DFT results

F-substituted a-HfO2 that started with 6.7 OH per nm², with 0.8 F per nm² replacing OH, recoil ejection of HfF from the surface, kick along the outward normal to the group HfF as a whole, which has 6 Hf-O bonds to the surface and whose Hf lies 1.67 Å below the highest atom, 1.19 nm² cell at 0 K, one trajectory after a recoil of 15.4 eV, the departing fragment being the kicked atoms with any ligands that hung on them, less any that have broken away | r2SCAN molecular dynamics (remark: may be off, as the trajectory didn't conserve energy well; a learned potential made the glass) | maximum restoring force on the departing fragment 6.94 eV/Å | height of the departing fragment above its starting position at the greatest restoring force 2.64 Å